Relaxed structures from a DFT study of Nb on W's site beside P on S's site in free-standing monolayer 2H-WS2

They can include metastable forms and reference structures, such as a clean host or a free molecule. Learned potentials proposed many of the starting structures, and made any amorphous part.

A slab (NbPS71W35, charge -2), relaxed in rev-vdW-DF2:
108
Lattice="19.0394 0 0 -9.5197 16.4886 0 0 0 19" pbc="T T F"
S 3.172 1.824 7.899
S 6.348 1.828 7.899
S 9.52 1.829 7.902
S 12.692 1.827 7.899
S 15.867 1.823 7.899
S 0 1.877 7.867
S -1.583 4.602 7.893
S 1.583 4.603 7.893
S 4.757 4.58 7.898
S 7.932 4.578 7.902
S 11.107 4.578 7.902
S 14.282 4.58 7.898
S -3.17 7.338 7.897
S 0 7.341 7.896
S 3.171 7.338 7.897
S 6.344 7.329 7.902
S 9.52 7.328 7.903
S 12.695 7.329 7.902
S -4.754 10.076 7.9
S -1.584 10.082 7.9
S 1.584 10.082 7.9
S 4.754 10.077 7.901
S 7.931 10.077 7.903
S 11.108 10.077 7.902
S -6.334 12.816 7.898
S -3.166 12.822 7.9
S 0 12.824 7.901
S 3.166 12.822 7.9
S 6.334 12.816 7.898
S 9.52 12.827 7.903
S -7.891 15.55 7.875
S 7.891 15.55 7.876
S -4.746 15.566 7.896
S -1.582 15.568 7.9
S 1.582 15.568 7.9
S 4.746 15.566 7.897
Nb 0 0.012 9.464
W 4.758 2.744 9.468
W 7.932 2.745 9.475
W 11.107 2.745 9.475
W 14.281 2.744 9.468
W -1.576 2.761 9.469
W 1.576 2.762 9.469
W -3.171 5.507 9.468
W 0 5.514 9.471
W 3.171 5.507 9.468
W 6.343 5.495 9.473
W 9.52 5.495 9.476
W 12.696 5.495 9.473
W -4.755 8.247 9.475
W 4.755 8.247 9.476
W 7.931 8.245 9.476
W 11.108 8.245 9.476
W -1.585 8.253 9.475
W 1.584 8.253 9.475
W -6.338 10.99 9.476
W -3.168 10.993 9.477
W 0 10.995 9.478
W 3.168 10.993 9.477
W 6.338 10.99 9.476
W 9.52 10.994 9.474
W -7.918 13.732 9.47
W -4.749 13.736 9.475
W -1.583 13.738 9.477
W 1.583 13.738 9.478
W 4.749 13.736 9.475
W 7.918 13.732 9.47
W -6.331 16.476 9.47
W -3.166 16.483 9.474
W 0 16.485 9.477
W 3.166 16.483 9.475
W 6.331 16.476 9.471
S 3.158 1.831 11.036
S 6.341 1.83 11.047
S 12.698 1.83 11.047
S 15.882 1.831 11.037
S -1.583 4.584 11.044
S 1.583 4.585 11.044
S 4.752 4.577 11.042
S 7.93 4.579 11.048
S 11.109 4.579 11.048
S 14.287 4.577 11.042
S -3.169 7.331 11.05
S 3.169 7.331 11.049
S 6.343 7.327 11.049
S 9.52 7.328 11.049
S 12.696 7.327 11.049
S 7.932 10.078 11.049
S 11.108 10.078 11.049
S -6.338 12.82 11.05
S 9.52 12.832 11.04
S 9.52 1.831 11.05
P 0 1.874 11.133
S 0 7.336 11.051
S -4.755 10.076 11.052
S -1.585 10.079 11.053
S 1.585 10.079 11.054
S 4.755 10.076 11.052
S -3.169 12.823 11.053
S 0 12.824 11.055
S 3.168 12.823 11.054
S 6.338 12.82 11.05
S -7.905 15.559 11.061
S -4.75 15.569 11.05
S -1.584 15.57 11.053
S 1.584 15.57 11.053
S 4.75 15.569 11.051
S 7.906 15.559 11.061
